[DFT (PBEsol)] Zr5S8 (space group R-3m): enthalpy of formation = -1.7 eV/atom
[DFT (PBEsol)] orthorhombic In3BAs2Sb2 (space group Pmm2, no. 25): enthalpy of formation = 0.2 eV/atom
[OFR2] CdPd2Ag (space group Fm-3m): enthalpy of formation = -0.3 eV/atom
[DFT (LDA)] C2H8IN (space group C2/m), at 3 GPa (remark: doubtful): mh* (harmonic average over directions) = 2.433 m0
[DFT (PBEsol)] tetragonal Sr2Co3Sb4 (space group P-4m2, no. 115): D(E) averaged from about 0.2 eV below to about 0.2 eV above EF = 0.734 states/eV per atom, spin polarisation of the electronic states near the Fermi level = -6.82 %, isotropic shear modulus μ (Hill approximation) = 37.06 GPa, isotropic Young's modulus in the Voigt–Reuss–Hill (VRH) scheme = 95.03 GPa, elastic stiffness coefficient c11 = 137.5 GPa, elastic stiffness coefficient c12 = 43.82 GPa
[GAM] monoclinic Fe7Ni3 (space group C2/m, no. 12): net magnetization = 2.1 μB/atom [measured: Fe0.7Ni0.3 (alloy): saturation moment per atom 2.272 μB (2 K, mean moment, mainly bcc with minor fcc before annealing)]
[DFT (r2SCAN)] cubic MgRh2S4 (space group Fd-3m, no. 227): bulk modulus B = 108 GPa
[BLYP] cubic Rb3FeH6 (space group Fm-3m, no. 225): net magnetization = 0.1 μB/atom
[r²SCAN+D4+SOC] HgCu5 (space group Amm2): mean atomic volume = 13 Å³ per atom
[TM] hexagonal Mg3RuPd2Pb3 (space group P-62m, no. 189): D(E) averaged from about 0.2 eV below to about 0.2 eV above EF = 0.502 states/eV per atom
[DFT (PBEsol)] trigonal MgCuZn4O6 (space group P3, no. 143): calculated density = 5.222 g/cm3, mean NN distance = 1.968 Å, unit cell dimension a = 5.618 Å, unit-cell edge length c = 5.180 Å, average nearest-neighbor distance at the 4-coordinate Cu site = 1.976 Å
[hybrid DFT (HSE06)] tetragonal calcium titanium trioxide perovskite, uniaxially strained by -0.75% along [110]: lowest ω_opt(Γ) (< 0 if imaginary) = -103.5 cm⁻¹
[rVV10] monoclinic carbon diselenide (space group C2/c, no. 15): mean atomic volume = 28 Å³ per atom
[PBEsol+SOC] tetragonal Bi2FeAlO6 (space group P4/mmm, no. 123): D(E) averaged from about 0.2 eV below to about 0.2 eV above EF = 0.442 states/eV per atom, largest on-site spin moment = 1.368 Bohr magnetons, maximum absolute local orbital moment = 0.039 Bohr magnetons
[DFT (LDA)] monoclinic RuWMoO8 (space group Cm, no. 8), (100) in-plane biaxial strain of +1.5%: D(E) averaged from about 0.4 eV below to about 0.4 eV above EF = 0.247 states/eV per atom
[GW (G0W0@HSE06)] AgCuBrI (space group P3m1): theoretical min. direct gap = 2.268 eV
[DFT (r2SCAN)] orthorhombic TaWIr3Co3 (space group Amm2, no. 38): mean atomic volume = 13 Å³ per atom
[r²SCAN+SOC] trigonal SrCu2PbSb2 (space group P-3m1, no. 164): mean atomic volume = 25 Å³ per atom
[HSE06+D3(BJ)] monoclinic C6N6O3 (space group P2_1/c, no. 14), at p = 2 GPa: theoretical min. direct gap = 5.075 eV
[DFT (PBEsol)] orthorhombic PtPd5Ni6 (space group Pmm2, no. 25): mean atomic volume = 13 Å³ per atom
[PBEsol+SOC] Sr3NiN2O (space group P4/mmm), -0.75% biaxial strain in the (001) plane: net magnetization = 0.0 μB/atom
[hybrid DFT (HSE06)] Gd2Rh3Al (space group R-3m), at 2.5 GPa: net magnetization = 2.4 μB/atom
[TM] rhombohedral LaInS2 (space group R-3m, no. 166), at p = 1 GPa: mean atomic volume = 28 Å³ per atom
[DFT (PBEsol)] trigonal Ge4Si7C (space group P3m1, no. 156), (0001) in-plane biaxial strain of -1.5%: mean atomic volume = 19 Å³ per atom